| crystal | case | method | remark | result |
|---|---|---|---|---|
| Si-rich a-SiN:H with 13 at.% H (Si52N56H16 model) | reaction Si-H + NH3 → Si-NH2 + H2 of one molecule with one Si-H bond, at one 1.48 Å bond picked as typical, with the attacked Si bonded to H at 1.48, N at 1.75, N at 1.76 and Si at 2.25 Å, and the leaving H to 1 Si, with the molecule beside it, before it reacts | r²SCAN+rVV10 | the glass is a bond-switching model | Si–H distance (attacked atom to leaving atom) 1.48 Å; distance between the attacked Si and the N of the molecule 3.75 Å; distance between the N of the molecule and the transferred H 1.02 Å; separation between the leaving and transferred hydrogen atoms 3.71 Å |
| amorphous SiC:H dielectric whose H atomic fraction is 42% (represented by Si40C44H60) | reaction Si-H + H2S → Si-SH + H2 of one molecule with one Si-H bond, at one 1.5 Å bond picked for a low transition state, with the attacked Si bonded to 1 H and 3 C, and the leaving H to 1 Si, with the molecule beside it, before it reacts | r²SCAN+rVV10 | the glass is a bond-switching model | Si–H distance (attacked atom to leaving atom) 1.49 Å; distance between the attacked Si and the S of the molecule 3.40 Å; distance between the S of the molecule and the transferred H 1.34 Å; separation between the leaving and transferred hydrogen atoms 2.18 Å |